r2SCAN+SOC predicts that the Sr_Ba defect in orthorhombic Ba-La-Pd-Sn compound Ba2LaPd4Sn3 in C222, no. 21 (1 in 6) (remark: doubtful: it includes the strain energy of another functional's geometry) has a substitution energy E_sub of 0.04 eV.
PET-OMAD-S (machine-learned potential) predicts that tetragonal Zr-Ru-Li-Zn compound Zr3RuLiZn in I4/mmm, no. 139 has a polycrystalline shear wave velocity of 2.354 km/s and a Debye temperature Θ_D from the average sound velocity of 302.7 K.
BEEF-vdW gives the neutral N_i defect in monoclinic hafnium tantalum carbide HfTa5C5 in C2/m, no. 12 (33-atom cell) a DOS near E_F (about ±0.4 eV) of 0.310 states/eV per atom.
rVV10 predicts that monoclinic Ga3 S1 Se1 Te1 in Cm, no. 8 has a volume per atom of 26.8 A^3/atom.
MS1 gives Al substituting for Sn in Nb4SnC2P in P-6m2 (1 in 4) (remark: doubtful: it includes the strain energy of another functional's geometry) a substitution energy E_sub of -0.17 eV.
r2SCAN+SOC gives the tetragonal Ba-Ag-In compound BaAg3In (100) surface in I4mm, no. 107 (10.0 Å film) an electron work function of 3.36 eV.
BLYP predicts that the Pb_Mo defect in tetragonal Mo-Ru-Ni compound MoRu2Ni2 in I4mm, no. 107 (1 in 5) has a DOS near E_F (about ±0.4 eV) of 1.281 states/eV per atom.
r2SCAN predicts that the orthorhombic Cd1 Hg2 Se2 Te1 (110) surface in Cmc21, no. 36 (6.6 Å film) has an ionization potential (IP) of 5.66 eV.
AM05 predicts that the As_P defect (next to 3 Ru and 6 Zr) in trigonal zirconium ruthenium phosphide in P31m, no. 157 (1 in 9) (remark: doubtful: the average over energy may be far from the value at the Fermi level itself, and can even change the other way) has a DOS near E_F (about ±0.4 eV) of 0.525 states/eV per atom.
r2SCAN gives monoclinic ordered Hf0.5Ti0.5Ge0.25Si1.75 in C2, no. 5 a unit cell dimension a of 8.739 angstrom, a unit cell dimension b of 8.487 angstrom and a cell length c of 4.937 angstrom.
PBEsol gives a neutral Mg-on-In antisite in Mg3RhPt2In3 in P31m (54-atom cell, from the pure elements) an energy of formation of -0.03 eV.
PET-OMat-S (machine-learned potential) predicts that the neutral Cu_In defect in trigonal La-Rh-Cu-In compound La3Rh2CuIn3 in P31m, no. 157 (27-atom cell, from the pure elements) has an energy of formation of 0.93 eV.